Computed values

| crystal | system | functional | remark | result |
|---|---|---|---|---|
| 6-cation-layer unsupported (101) slab of anatase TiO2 (space group I41/amd) | (2×1) supercell, clean surfaces, 2 N_O + 1 V_O per 39 Å², dopants in the outermost cation layer | r2SCAN+rVV10 | not checked against measurements | reaction energy for N doping by NH3 with H2O given off 2.580 eV per N; doping-induced change in the vacuum level difference (dopant-side surface minus opposite surface) -0.82 eV |
| a free-standing (-111) film of 6 cation layers cut from monoclinic (P21/c) ZrO2 | bare, doped with 1 N for O and 1 F for O per 44 Å² cell, dopants in the outermost cation layer | r2SCAN+rVV10 | not checked against measurements | N dopant solution energy vs. HF and NH3 taken in and H2O expelled 0.957 eV per N; doping-induced change in the vacuum level difference (dopant-side surface minus opposite surface) -0.31 eV |